Calculations on Mn3PdS6 [No. 12] with r2SCAN meta-GGA yield a formation energy of -0.63 eV/atom.
Calculations on ordered GaSb0.75As0.25 [No. 215] with r2SCAN with spin-orbit coupling yield an inversion energy by r2SCAN (negative if inverted) of 0.18 eV.
With r2SCAN meta-GGA, we obtain for SrCa2Lu6O12 [P-6] a density of 8.25 g/cm³, an energy above competing phases of 42 meV/atom and a cohesive energy of 6.76 eV/atom.
With r2SCAN+U+rVV10, we obtain for the (10-12) surface of TlTiSbO6 [P312] a surface energy of 1.25 J/m2.